Ba3NbCr2O9 [P-3m1], neutral Ba vacancy (site 2 of 2), 30-atom cell by PBEsol → density of electronic states g(E) within roughly 0.4 eV on either side of the Fermi level 0.423 states/eV per atom, spin polarization around the Fermi energy -6.77 %, net μ_spin per cell 0.937 μ_B, maximum site-projected spin moment 1.723 μ_B
Cs₂WSBr₅ [#107], N replacing S, 1 out of 4 by r2SCAN+SOC (remark: doubtful: the average over energy may be far from the value at the Fermi level itself, and can even change the other way) → density of electronic states g(E) within roughly 0.4 eV on either side of the Fermi level 0.311 states/eV per atom
LaMn₇O₁₂ [#204], neutral Mn vacancy defect (4-fold site), simulation box of 40 atoms by HSE06 → density of electronic states g(E) within roughly 0.4 eV on either side of the Fermi level 0.105 states/eV per atom, spin polarization around the Fermi energy 100 %, net μ_spin per cell 49 μ_B, maximum site-projected spin moment 3.676 μ_B
MoVS₃Te [#187] by PBEsol → density of electronic states g(E) within roughly 0.4 eV on either side of the Fermi level 0.533 states/eV per atom, maximum site-projected spin moment 0.000 μ_B